First-principles data

| crystal | system | method | remark | result |
|---|---|---|---|---|
| α-cristobalite SiO2(101) with 4.9 Q3 silanols (single Si-OH) per nm² | reaction O-SiH2(NHtBu)* + O3 → O-SiH(NHtBu)(OOOH)* (oxidant's insertion; following O-H* + SiH2(NHtBu)2 → O-SiH2(NHtBu)* + tBuNH2; the grafted Si is bonded to one O of the surface), 1.63 nm² supercell | rev-vdW-DF2//r2SCAN+rVV10 | not checked against measurements | adsorption energy before reaction (negative if bound) -0.25 eV; reaction energy (from the separated reactants to the product) -3.38 eV; reaction energy (from the separated reactants to the product, at the best site found) -3.58 eV |
| Si(100)(2×1) with two Cl atoms per dimer (one on each Si) | etch step (*Si)2SnCl2 + Cl2(g) → (*Si)SnCl3 + *SiCl (Cl2 breaking the Sn-Si back bond; once the site has reacted with 1 Cl2; Sn in place of the reacting Si atom), cell area 1.18 nm² | r2SCAN+rVV10 | not checked against measurements; includes the strain of a crowded layer | adsorption energy before reaction (negative if bound) -0.26 eV |
| β-Si3N4(0001) with 6.0 NH2 and 6.0 NH per nm² | reaction N-H* + SiH2(NMe2)2 → N-SiH2(NMe2)* + HNMe2 (first ligand exchange), 1.50 nm² cell | RPBE//r2SCAN+rVV10 | not checked against measurements | adsorption energy before reaction (negative if bound) 0.46 eV; reaction energy (from the separated reactants to the separated products) 0.05 eV; reaction energy (from the separated reactants to the separated products, at the best site found) 0.06 eV; reaction energy (from the separated reactants to the adsorbed products, before desorption) 0.30 eV; desorption energy of the gaseous product -0.25 eV |
| clean InN(000-1) with a 2×2 In-adatom reconstruction | reaction Al(CH3)3(g) → Al(CH3)2* + CH3* (dissociative adsorption; Al(CH3)2 goes to the N rest atom and CH3 to the In adatom) at an adatom and the nearest rest atom (bare In and bare N), 1.30 nm² supercell | rev-vdW-DF2//r2SCAN+rVV10 | not checked against measurements | adsorption energy before reaction (negative if bound) -2.44 eV; reaction energy (from the separated reactants to the product) -3.22 eV |